Calculated properties

We ran r2SCAN+SOC on a (101) slab of tetragonal La3Ta2N6 (space group I4/mmm, No. 139) (thickness t = 7.9 Å) and found that its EA is 2.32 eV.

We ran HSEsol on a substitutional manganese impurity at the magnesium site in rhombohedral MgY3Zn4 (space group R-3m, No. 166) (site fraction 1/4) and found that its density of states N(E) averaged over approximately EF ± 0.4 eV is 0.491 states/eV per atom, its spin polarization near the Fermi level is -0.66 %, its net magnetic moment of the simulation cell (spin only) is 4.468 μB and its maximum spin magnetic moment on a single atom is 4.638 μB.

We ran HSE06 on a neutral In vacancy (next to 2 As and 2 P) in In4NP2As (space group Pmm2) (32-atom cell) and found that its density of states N(E) averaged over approximately EF ± 0.4 eV is 0.197 states/eV per atom.

When Bi substituting for Ga in SC16 GaAs (space group Pa-3) (1 in 16) is calculated with TM (remark: doubtful: it includes the strain energy of another functional's geometry), the substitutional energy is 1.18 eV.